According to DFT (PBEsol), an Y adatom on Pd(111) has a nearest-neighbour distance to Pd at the preferred adsorption site of 2.53 Å, an elevation above the unadsorbed surface's outermost atom at the energetically lowest site of 1.91 Å, a net Bader charge at the lowest-energy adsorption site of 1.47 e, a Hirshfeld spin moment (absolute value) of the adsorbed atom at its global-minimum adsorption site of 0.00 Bohr magnetons and an energy in the hcp hollow less that in the fcc hollow of -0.087 eV.